Simulation summary

formula; case; functional; remark; result
Ru at the coincidence-site interface joining Mo(110) to TiN(001); area per solute 0.84 nm², supercell with 12:10 surface cells, rotation angle 26.2°, in-plane strains in TiN of -1.9% and -4.1%; DFT-r2SCAN; "not checked against measurements; an idealized interface, with no sites tried inside the TiN; the fracture surfaces are metastable"; free-surface segregation energy of a solute from a substitutional site in bulk Mo to the Mo fracture surface (negative if bound) -1.11 eV
S at the Σ3 (110) twist grain boundary in bcc Mo; one solute atom per 0.84 nm²; DFT-r2SCAN; not checked against measurements; E(solute at its as-cleaved free-surface site) − E(solute on a substitutional site in bulk Mo) -3.23 eV